DFT results

## wurtzite-type AlN with erbium substituted on 41.7% of the cation sites, cell relaxed to zero stress, single Al28Er20N48 SQS, all units switched together via the layered hexagonal phase
LDA results
remark: not checked against measurements
switching barrier: 122.0 meV per formula unit
energy of the reversed state relative to the start, with the dopants left in place: -8.1 meV per formula unit
spontaneous polarization (half the charge switched along c): 101.0 μC/cm²